PBE gives WFe2 in P63/mmc a formation energy of 0.0 eV per atom.
r2SCAN+U gives CsFe2F7 in P4/mmm a formation energy of -2.8 eV per atom.
HSE06 predicts that YTlCs2F6 in Fm-3m has a theoretical least direct gap of 6.41 eV, a density of 4.83 g/cm³ and an energy above competing phases of 11 meV/atom.
r2SCAN+rVV10 predicts that InSiI5 in C2/c has a density of 4.40 g/cm³, an energy above competing phases of 36 meV/atom and a cohesive energy of 2.57 eV/atom.
HSE06 gives CsCoFeO4 in R3 a theoretical band gap of 2.9 eV.
r2SCAN+U gives 4H-MnSrO3 in P6_3/mmc (element: Li) a mean voltage of filling it with Li of 1.51 V and a capacity on filling it with Li of 35 mAh/g.
PBE gives ScCoSi3 in Cmmm a volume of 15 Å³ per atom.
r2SCAN+rVV10 predicts that RbAu3Se2 in P-3m1 has a shear modulus of 9 GPa and a Young's modulus of 23 GPa.
r2SCAN predicts that AgLi4Cl5 in C2/m has a volume of 18 Å³ per atom.
r2SCAN predicts that Ga4Fe4Mn2ScGe2 in Immm has a formation energy of -0.3 eV per atom.
r2SCAN predicts that KNa5Nb2O8 in P1 has a magnetic moment of 0.0 μB per atom.
r2SCAN predicts that Na3Fe2S4 in I222 has a density of 2.34 g/cm³, an energy above competing phases of 44 meV/atom and a cohesive energy of 3.70 eV/atom. As measured, Na3Fe2S4 (Pnma) has a density of 2.71 g/cm³ (X-ray density, X-ray diffraction).
r2SCAN predicts that LiMgSO4F in P-1 has a magnetic moment of 0.0 μB per atom.
r2SCAN+U predicts that FeLi3F6 in R3 (remark: the magnetic order is undecided) has a largest atomic moment of 4.07 μB, a magnetisation of 0.00 T and a lead of parallel spins over the best other order of 0.0 meV per magnetic atom.
r2SCAN gives Pt2AcGe2 in I4/mmm a volume of 21 Å³ per atom.
r2SCAN gives ThNiSi2 in Cmcm a magnetic moment of 0.0 μB per atom.
r2SCAN+rVV10 gives CrSr2Cl6 in P-1 a largest atomic moment of 3.41 μB, a magnetisation of 0.00 T and a lead of parallel spins over the best other order of -4.7 meV per magnetic atom.
PBE gives umangite (Cu3Se2) a magnetic moment of 0.0 μB per atom.
r2SCAN predicts that Cd4Ti2O in P-3m1 has a shear modulus of 47 GPa and a Young's modulus of 122 GPa.
r2SCAN gives UIrPtSi2 in P4/nmm a density of 13.14 g/cm³, a cohesive energy of 6.46 eV/atom and a states at Fermi level of 0.803 per eV per atom.
PBE predicts that Nb3NiS6 in P6_322 has a density of 5.06 g/cm³, an energy above competing phases of -8 meV/atom, a cohesive energy of 5.43 eV/atom and a states at Fermi level of 0.41 per eV per atom. In experiments on Nb3NiS6 (P6322), the density is 5.15 g/cm³ (X-ray).
r2SCANh predicts that InAgGeS4 in I-4 has a magnetic moment of 0.0 μB per atom.
r2SCAN gives Ru4TaGdSi3 in P4/nmm a shear modulus of 104 GPa and a Young's modulus of 265 GPa.
r2SCAN predicts that Ag3Ba3Sb2As in R32 has a formation energy of -0.9 eV per atom.